Calculated properties

We ran r²SCAN on LaPtGe2 [Cmcm] and found that its shear modulus μ is 48 GPa and its modulus of elasticity is 126 GPa. When TaB [Cmcm] is calculated with r²SCAN, the shear modulus μ is 228 GPa and the modulus of elasticity is 547 GPa. We ran r²SCAN on TbAl2Ge2 [P-3m1] and found that its shear modulus μ is 41 GPa and its modulus of elasticity is 104 GPa. We ran r²SCAN on Hf2Sn [P63/mmc] and found that its shear modulus μ is 60 GPa and its modulus of elasticity is 155 GPa.